Calculated properties

| Crystal | Case | Theory | Ta-Br distance in the transition state (breaking bond) [Å] | Magnitude of the transition state's imaginary frequency (rigid slab) [cm-1] | Net Bader charge on the adsorbate in the transition state [e] | Zero-point correction to the forward barrier [eV] |
|---|---|---|---|---|---|---|
| TaBr$_5$* dissociation to TaBr$_4$* + Br* over Si-precovered, Si-terminated TaSi$_2$(10-12) (11.8 adatoms/nm²) | 1.53 nm² cell | rev-vdW-DF2 | 4.03 | 15 | -0.51 | 0.00 |